First-principles data

Compound & Method & Result \\
\hline
O/Rh(111) adsorption system & HSE06 (VASP, free layers: 2, layers: 4) & O adsorption energy at 1/4 ML coverage -2.04 eV; adsorption energy E_ads of the O added between 1/4 and 1/2 ML -1.60 eV; adsorption-induced work-function shift ΔΦ at θ = 1/4 ML 1.08 eV \\
oxygen on Al(111) at -2% strain & r2SCAN (our DFT code, free layers: 2, k points: 12, layers: 7) & O adsorption energy at 1/4 ML coverage -4.50 eV; adsorption energy E_ads of the O added between 1/4 and 1/2 ML -4.84 eV; adsorption-induced work-function shift ΔΦ at θ = 1/4 ML 0.011 eV; perpendicular O vibrational frequency at 1/4 ML 417 cm^-1 \\
O adsorbed on monolayer Fe on W(110) & PET-MAD (a learned potential) & O adsorption energy at 1/4 ML coverage -4.69 eV; adsorption energy E_ads of the O added between 1/4 and 1/2 ML -4.18 eV; ΔE_ads(O, 1/2 → 1 ML) -3.74 eV; perpendicular O vibrational frequency at 1/4 ML 500 cm^-1 \\
oxygen on Pt(111) at +5% strain & the mean of r2SCAN and BEEF-vdW & O adsorption energy at 1/4 ML coverage -1.48 eV; adsorption energy E_ads of the O added between 1/4 and 1/2 ML -1.10 eV; ΔE_ads(O, 1/2 → 1 ML) -0.145 eV; adsorption-induced work-function shift ΔΦ at θ = 1/4 ML 0.15 eV; E(swapped) − E(unswapped) for the top two layers under oxygen 0.00 eV atom⁻¹ \\
O adsorbed on monolayer Os on Pt(111) under +8.3% strain & PET-MAD (a learned potential) & O adsorption energy at 1/4 ML coverage -5.62 eV; adsorption energy E_ads of the O added between 1/4 and 1/2 ML -4.05 eV; ΔE_ads(O, 1/2 → 1 ML) -2.32 eV; perpendicular O vibrational frequency at 1/4 ML 381 cm^-1 \\
O/Tc(0001) at -3% strain & HSE06 (VASP) & O adsorption energy at 1/4 ML coverage -3.45 eV; adsorption energy E_ads of the O added between 1/4 and 1/2 ML -3.20 eV; adsorption-induced work-function shift ΔΦ at θ = 1/4 ML 0.33 eV \\
O adsorbed on monolayer Ti on W(110) & HSE06 (our DFT code) & O adsorption energy at 1/4 ML coverage -6.28 eV; adsorption-induced work-function shift ΔΦ at θ = 1/4 ML -0.22 eV \\
O adsorbed on monolayer Be on Co(0001) & PET-MAD (a learned potential) & O adsorption energy at 1/4 ML coverage -5.50 eV; adsorption energy E_ads of the O added between 1/4 and 1/2 ML -5.58 eV; ΔE_ads(O, 1/2 → 1 ML) -4.75 eV; perpendicular O vibrational frequency at 1/4 ML 497 cm^-1 \\